First-principles data

formula	case	method	remark	result
single Nb atom on freestanding 1H-MoS$_2$ monolayer with one S vacancy in the top S layer	-	rev-vdW-DF2 on r²SCAN+rVV10 geometries	the same calculation in r2SCAN+rVV10 missed its lab check	maximum binding energy over all sites, relative to the free atom (positive = bound) 5.92 eV; saddle-point energy for passing through, measured from the free-atom limit -1.74 eV; most favorable site energy, adatom on the perfect sheet as reference -2.95 eV; transition-state energy of through-layer migration, adatom on the pristine layer as reference 1.23 eV
amorphous In-Ga-Zn oxide (In:Ga:Zn = 4:2:3)	In atom (bonded to 5 O; 1.92 Å from the defect) at an O vacancy (charge 0; the missing O was bonded to 2 In and 1 Ga; nearest metals Ga at 1.6 Å, In at 1.8 Å, In at 1.9 Å, In at 3.1 Å and Ga at 3.3 Å)	r2SCAN meta-GGA	not checked against measurements; a learned potential made the glass; with the core hole its sign may differ	initial-state In 1s core-level binding energy shift relative to the In average in the defect-free film 0.55 eV; ΔE$_B$(In 1s, initial state) with respect to the same site in the defect-free cell 0.33 eV